## hydrogen interstitial defect in amorphous In-Ga-Zn oxide of metal composition In:Ga:Zn = 1:3:2, mean value over the sites
HSE06 results
remark: a learned potential made the glass; not checked against measurements; the RPA puts such levels lower in energy; some of its traps are shallow in r2SCAN, and may ionise in a larger cell
(1+/1-) CTL below the CBM: -0.40 eV
CTL (+1/-1) depth from the CBM, including any downhill hop at each charge: -0.42 eV

## Cl_O defect in amorphous InGaZnO4 with a low mass density of 4.75 g cm⁻³, threefold O site in the pristine host, with Ga at 1.81 Å and In at 2.05 and 2.21 Å
r2SCAN results
remark: a learned potential made the glass; not checked against measurements; one site in one model; may include the glass's own relaxation; the ion has left its site, so it's more like an interstitial near a neutral vacancy
(1+/1-) CTL below the CBM: -0.02 eV